At the LAK + Boltzmann transport level, Si-terminated C54 TiSi2(010) with a flat, clean surface (cut with its top layer 0.72 Å above the next (Ti) layer, primitive surface cell, with a the shortest axis and c the longest) (remark: the same calculation in r2SCAN missed its lab check on pure metals; the bare face reconstructs in a wider cell) shows a non-specularity 1 − p of electron scattering (0 if specular) of 0.265, a ⟨Δρ·d⟩ per surface, average over current directions, thick film of 5.14 μΩ cm nm, a thickness-normalized surface resistivity contribution, Δρ·t per surface, thick film, [100] current direction of 1.76 μΩ cm nm, a thickness-normalized surface resistivity contribution, Δρ·t per surface, thick film, [001] current direction of 8.59 μΩ cm nm, a diffuse scattering fraction 1 - p before relaxation (0 for specular scattering) of 0.187 and a resistivity size-effect coefficient per surface, Δρ × t, thick-film limit, diffuse limit (p = 0) of 19.37 μΩ cm nm.
According to ωB97X-D3(BJ), the gas-phase abstraction MoI4 + H → MoI3 + HI has a length of the reacting Mo–I bond in the first reactant of 2.53 angstrom, a Mayer bond order of the first reactant's reacting molybdenum–iodine bond of 1.28 and a first reactant's Hirshfeld charge on molybdenum of 0.34 e.
According to transition-state theory on ωB97M-V//PBE0-D3(BJ), the gas-phase reaction Nb(OiPr)5 → NbH(OiPr)4 + Me2CO (remark: not checked against measurements; the saddle lies below the separated products) has a log10 of the first-order rate coefficient at the high-pressure limit, in s⁻¹, at 200 °C of -3.9, a log10 of the first-order rate coefficient at the high-pressure limit, in s⁻¹, at 300 °C of -1.0 and a log10 of the first-order rate coefficient at the high-pressure limit, in s⁻¹, at 400 °C of 1.1.
At the RPBE//rev-vdW-DF2 level, *SiClI2 → *SiClI + *I on t-MoSi2(112) (tetragonal phase, Si-terminated) shows an intrinsic activation energy of the surface step, from the adsorbed reactant of 0.04 eV.
At the DD-PBE0 on HSE06 geometries level, substitutional Pd (PdSi) in Si (charge +1, spin 1/2, about C3v symmetry, nucleus: Si with 3 Si at 2.34 Å and 1 Pd at 2.40 Å, with the most spin) shows a net unpaired spin inside the atomic Voronoi polyhedron of 0.258 electrons.
According to DD-PBE0 + transition-state theory with r²SCAN prefactors, H_i in a-In-Ga-Zn-O (In:Ga:Zn = 5:1:3) (mean over sites) (remark: a learned potential made the glass; not checked against measurements) has a log10(k/s⁻¹) for the lowest-barrier proton transfer between O atoms at 100 °C, q = +1 of 3.9, a log10(k/s⁻¹) for the lowest-barrier proton transfer between O atoms at 250 °C, q = +1 of 6.7 and a log10(k/s⁻¹) for the lowest-barrier proton transfer between O atoms at 400 °C, q = +1 of 8.0.
At the HSE06 on r²SCAN geometries level, an In atom (bonded to 6 O; 2.78 Å from the defect) at interstitial H (charge -1; as a hydroxyl; nearest metals In at 2.5 Å, Ga at 2.6 Å, In at 2.8 Å, In at 2.8 Å and Zn at 2.9 Å) in amorphous InGaZnO4 of low density (5.53 g/cm³) (remark: such values missed their lab check, which had only other elements; a learned potential made the glass; it may ionize in a larger cell; metals trap two of the electrons, and in HSE06 such forms are almost never as stable as charge +1) shows a C_Q (e²qQ/h) of ¹¹⁵In of 288 MHz.
At the ωB97X-D3(BJ) level, the gas-phase reaction MoOF4 + Si(OH)(CH3)(OSiH3)2 → Mo(OSi(CH3)(OSiH3)2)(OH)F4 (second reactant: a molecular model of a silanol beside a methyl; surface modeled: a low-k organosilicate) shows a partial charge on the product's molybdenum atom (Hirshfeld scheme) of 1.10 e.
According to r²SCAN+rVV10, the reaction Mo(C6H6)2 → C12H11Mo* + H* (by C-H scission, on the surface's metal atoms) at a full inhibitor layer of aniline (bound by aniline → C6H6N* + ½ H2; 4.5 per nm²) on clean TiN(100) surface (1.78 nm² cell) (remark: not checked against measurements; a spectator ligand has slipped on or left its metal) has an activation energy Ea referenced to the adsorbed state of 4.18 eV.
At the rev-vdW-DF2 level, adsorbed OH on the (211) surface of iridium (1.09 nm² cell) (remark: at best metastable in rev-vdW-DF2; lies above a mixture of thinner and denser layers in rev-vdW-DF2) shows a mean energy of formation per adsorbate from H2O(g) and H2(g) at 7.3 per nm² of -0.31 eV and a mean energy of formation per adsorbate from H2O(g) and H2(g) at 9.1 per nm² of -0.27 eV.
At the PBEsol ΔSCF on r²SCAN+rVV10 geometries level, an O atom (bonded to H and C, and to Al of the surface) of intact adsorbed iPrOH on bare AlN(10-10) (coverage 1.08 per nm²) (remark: not checked against measurements; at best metastable, as a reacted form is lower) shows a core-level O 1s binding-energy shift (relative to O bonded to H and C in gaseous iPrOH) of 0.88 eV.
According to PBEsol on r²SCAN+rVV10 geometries, a t-HfO2 (110) slab in vacuum (P42/nmc, 8 cation layers) (indexed on a 3.6 × 3.6 × 5.2 Å cell, with 2 × (O replaced by 2 F) on each face per 26 Å² cell) (remark: not checked against measurements) has a bulk energy of the parent phase with respect to monoclinic P21/c bulk of 134.8 meV per cation.
According to RPBE-D3//r²SCAN+rVV10, BH3/α-Al2O3(0001) (clean surface) (coverage 0.73 per nm², intact) (remark: not checked against measurements; counts from the monomer, though the vapour can be largely dimers) has an adsorption energy, negative when adsorption is favourable of -1.80 eV.
At the HSE06 ΔSCF on r²SCAN+rVV10 geometries level, a surface Zr atom (bonded to 6 O, and to N of the adsorbate; 1.3 Å below the adsorbate-free surface's top heavy atom) beside intact adsorbed pyridine on clean m-ZrO2(-111) (coverage 0.75 per nm²) (remark: its lab check passed, but had no case like this; its calibration, in a metal, may not carry over; less sure for a transition metal in a compound) shows a BE(Zr 3d5/2) relative to E_vac of the surface prior to adsorption (single-line experimental calibration) of 186.76 eV.
At the harmonic transition-state theory on rev-vdW-DF2 level, the reaction MoH(EtCp)2* → Mo(EtCp)2* + H* on Mo(110) (remark: this method missed its lab check on barriers) shows a log₁₀ of the forward rate constant kf (s⁻¹) at 200 °C of 12.3, a log₁₀ of the forward rate constant kf (s⁻¹) at 300 °C of 12.5, a log₁₀ of the forward rate constant kf (s⁻¹) at 400 °C of 12.7 and a 300 °C reverse rate constant per site at unit coverages, log10(k/s⁻¹) of 10.2.
According to r²SCAN, an O atom (bonded to 1 In, 1 Ga and 2 Zn; 3.44 Å from the defect) at an O vacancy (charge +2; the missing O was bonded to 2 Ga and 1 Zn; nearest metals Zn at 2.6 Å, Ga at 3.0 Å, Zn at 3.1 Å, Ga at 3.1 Å and In at 3.1 Å) in amorphous In-Ga-Zn oxide (In:Ga:Zn = 1:1:4) (remark: not checked against measurements; a learned potential made the glass; includes a lasting rearrangement of the glass; without the cell's charged background, about 0.2 eV higher per unit of positive charge; with the core hole its sign may differ) has an initial-state O 1s binding energy relative to the average for oxygen in the defect-free film of 0.36 eV and an initial-state contribution to the O 1s binding energy shift, referenced to the same atom with no defect present of -0.18 eV.
At the TASK on r²SCAN+rVV10 geometries level, ferroelectric orthorhombic (Pca2_1) HfO2(001) sandwiched between RuAl(110) electrodes under short-circuit conditions (8 cation planes thick, CsCl-type RuAl strained to fit the film, abrupt single-domain model, polarization counted from cubic fluorite) (remark: not checked against measurements) shows a normal component of the electric field within the film (negative if directed against the polarisation) of 2.8 MV/cm.
At the B2GP-PLYP-D3(BJ)//ωB97X-D3(BJ) level, the gas-phase dissociative ionization e⁻ + Mg(NH2)(NEtMe) → Mg(NEtMe) + NH2⁺ + 2 e⁻ (remark: not checked against measurements) shows a thermodynamic threshold (T = 0 K) of 14.64 eV.
At the RPBE//rev-vdW-DF2 level, CHCHCHCHCH adsorbed on Rh(111) precovered with 3.0 I per nm² (1.01 nm² cell) (remark: the same calculation in rev-vdW-DF2 missed its lab check on clean surfaces) shows a formation energy with CH4(g) and H2(g) as reference states of 6.47 eV and an E_ads − E_ads(clean surface), positive if weaker of 0.46 eV.
At the harmonic transition-state theory on r²SCAN+rVV10//rev-vdW-DF2 level, the reaction Al(C2H5)2Br* → Al(C2H5)Br* + C2H5* on Al-terminated Al3Ti(110) (remark: the same calculation in rev-vdW-DF2 missed its lab check on barriers; no saddle, as the path falls straight to the products; a reactant or product has no intact minimum) shows a 300 °C reverse rate constant per site at unit coverages, log10(k/s⁻¹) of 11.3.
According to ωB97M-V without VV10//ωB97X-D3(BJ), gaseous IrO2F (name: fluorodioxoiridium) has a dipole moment of 0.79 D.
According to r²SCAN molecular dynamics, one impact of a neutral 25 eV Ar atom on one-layer-thick 2D MoS2 (incident along the normal, aimed at a point 0.1 Å from the highest Mo atom, on a line that passes 1.77 Å from S at the top and 1.80 Å from S at the top, slab at 0 K, depths below the host's highest atom, negative above it) (remark: one trajectory, not a mean) has a nearest-neighbor distance of the projectile at t = 1.2 fs of 3.72 angstrom, a nearest-neighbor distance of the projectile at t = 7.1 fs of 3.16 angstrom, a nearest-neighbor distance of the projectile at t = 13.1 fs of 2.65 angstrom, a nearest-neighbor distance of the projectile at t = 19.4 fs of 2.24 angstrom, a nearest-neighbor distance of the projectile at t = 27 fs of 2.04 angstrom and a nearest-neighbor distance of the projectile at t = 38.4 fs of 1.84 angstrom.
According to LDA, Pbca-phase ZrO2:La (La on 6.25% of cation sites) with compensating vacancies on 1.56% and further uncompensated vacancies on 1.56% of O sites (stress-free, one quasi-random Zr30La2O62 cell) (remark: not checked against measurements) has a shortest pseudocubic lattice parameter of 5.006 angstrom, a middle pseudocubic lattice parameter of 5.068 angstrom and a longest pseudocubic lattice constant of 5.232 angstrom.
According to RPBE on rescaled PBEsol geometries, a free-standing 1.11 nm thick (110) film of Pt (space group Fm-3m) (8 atomic layers, 300 K, current along [001]) (remark: not checked against measurements) has a width-normalized ballistic conductance of 22.6 G₀/nm, an area-specific ballistic conductance G_bal/A of 1.55 ×10¹⁵ S/m², a ballistic conductance per unit area relative to bulk of 0.754 and a (σ/τ)/(σ/τ)_bulk at equal constant τ of 0.543.